Computed values

1. In-Zn-O in the amorphous phase (In:Zn at. ratio 2:1), O atom (bonded to 4 In; 2.74 Å from the defect) at an O vacancy (charge +2; the missing O was bonded to 3 In; nearest metals In at 2.3 Å, In at 2.7 Å, In at 2.8 Å, Zn at 2.9 Å and Zn at 3.0 Å): HSE06 on r2SCAN geometries (remark: such values missed their lab check; a learned potential made the glass; includes a lasting rearrangement of the glass; the sign means little, as η is near 1) ¹⁷O quadrupolar coupling constant C_Q -2.00 MHz
2. In-Ga-O in the amorphous phase (In:Ga at. ratio 1:2), O atom (bonded to 2 In and 1 Ga at 1.81 to 2.08 Å), sample 3, generated by quenching, no defect introduced: LAK on r2SCAN geometries (remark: such values missed their lab check; a learned potential made the glass) ¹⁷O quadrupolar coupling constant C_Q 5.17 MHz
3. amorphous form of In2O3, O atom (bonded to 4 In; 2.68 Å from the defect) at an O vacancy (charge +2; the missing O was bonded to 4 In; nearest metals In at 2.4 Å, In at 2.4 Å, In at 2.4 Å, In at 2.5 Å and In at 3.1 Å): r2SCAN meta-GGA (remark: such values missed their lab check; a learned potential made the glass) ¹⁷O quadrupolar coupling constant C_Q 1.84 MHz, asymmetry parameter of the nuclear quadrupole interaction 0.73
4. amorphous phase of In-Ga-Zn-O with 2:3:1 cation stoichiometry, O atom (bonded to 1 In, 2 Ga and 1 Zn at 1.99 to 2.18 Å), sample 7, generated by quenching, no defect introduced: r2SCAN with semicore states (remark: such values missed their lab check; a learned potential made the glass) ¹⁷O quadrupolar coupling constant C_Q 3.53 MHz
5. In-Ga-O in the amorphous phase (In:Ga at. ratio 2:1), O atom (bonded to 3 In and 1 Ga; 2.63 Å from the defect) at interstitial H (charge -1; as H on metal; nearest metals Ga at 1.7 Å, In at 2.2 Å, In at 2.8 Å, Ga at 2.9 Å and Ga at 3.1 Å): r2SCAN meta-GGA (remark: such values missed their lab check; a learned potential made the glass; the structure isn't a minimum in HSE06; usually not the lowest form at this charge) ¹⁷O quadrupolar coupling constant C_Q 2.94 MHz, asymmetry parameter of the nuclear quadrupole interaction 0.14
6. amorphous phase of In-Ga-Zn-O with 1:3:6 cation stoichiometry, O atom (bonded to 2 Ga and 1 Zn at 1.84 to 1.97 Å), sample 7, generated by quenching, no defect introduced: r2SCAN with semicore states (remark: such values missed their lab check; a learned potential made the glass) ¹⁷O quadrupolar coupling constant C_Q 5.33 MHz
7. Ga-Zn-O in the amorphous phase (Ga:Zn at. ratio 2:1), O atom (bonded to 2 Ga and 1 Zn at 1.82 to 1.95 Å), sample 5, generated by quenching, no defect introduced: LAK on r2SCAN geometries (remark: such values missed their lab check; a learned potential made the glass) ¹⁷O quadrupolar coupling constant C_Q 5.00 MHz
8. amorphous phase of In-Ga-Zn-O with 2:1:3 cation stoichiometry, O atom (of a hydroxyl; neighbours Ga at 1.88 Å (which has 3 O), Ga at 1.96 Å (5 O); H at 0.987 Å; 0.99 Å from the defect) at interstitial H (charge -1; as a hydroxyl; nearest metals Zn at 2.4 Å, Ga at 2.5 Å, Ga at 2.5 Å, Ga at 2.6 Å and Zn at 3.3 Å): r2SCAN meta-GGA (remark: such values missed their lab check; a learned potential made the glass; metals trap two of the electrons, and in HSE06 such forms are almost never as stable as charge +1; includes a lasting rearrangement of the glass) ¹⁷O quadrupolar coupling constant C_Q 6.86 MHz, asymmetry parameter of the nuclear quadrupole interaction 0.49
9. amorphous phase of In-Ga-Zn-O with 5:1:6 cation stoichiometry, O atom (bonded to 2 In and 2 Zn at 1.97 to 2.31 Å), sample 5, generated by quenching, no defect introduced: LAK on r2SCAN geometries (remark: such values missed their lab check; a learned potential made the glass) ¹⁷O quadrupolar coupling constant C_Q -2.34 MHz
10. amorphous phase of In-Ga-Zn-O with 2:1:1 cation stoichiometry, O atom (bonded to 3 In and 1 Ga; 3.45 Å from the defect) at an O vacancy (charge +2; the missing O was bonded to 1 In, 2 Ga and 1 Zn; nearest metals In at 1.9 Å, Ga at 2.2 Å, Zn at 2.2 Å, Ga at 2.3 Å and Zn at 2.9 Å): LAK on r2SCAN geometries (remark: such values missed their lab check; a learned potential made the glass) ¹⁷O quadrupolar coupling constant C_Q -1.97 MHz
11. amorphous phase of In-Ga-Zn-O with 1:4:1 cation stoichiometry, O atom (bonded to 2 Ga and 2 Zn; 3.79 Å from the defect) at an O vacancy holding two H (charge +2; as one H on metal and a hydroxyl; the missing O was bonded to 3 Ga and 1 Zn; nearest metals Ga at 1.8 Å, Ga at 2.0 Å, Ga at 2.4 Å, Zn at 2.7 Å and Ga at 3.5 Å): HSE06 on r2SCAN geometries (remark: such values missed their lab check; a learned potential made the glass) ¹⁷O quadrupolar coupling constant C_Q -2.29 MHz
12. In-Ga-O in the amorphous phase (In:Ga at. ratio 1:1), O atom (neighbours Ga at 1.79 Å (which has 4 O), Ga at 1.89 Å (3 O), Ga at 2.00 Å (5 O); 2.77 Å from the defect) at an O vacancy with one H 3.0 Å away (charge +1; as H on metal; the missing O was bonded to 2 In and 2 Ga; the metals nearest to the vacant site are In at 2.2 Å, Ga at 2.4 Å, Ga at 2.4 Å, In at 2.8 Å and Ga at 3.4 Å): HSE06 on r2SCAN geometries (remark: such values missed their lab check; a learned potential made the glass) ¹⁷O quadrupolar coupling constant C_Q 6.21 MHz, asymmetry parameter of the nuclear quadrupole interaction 0.64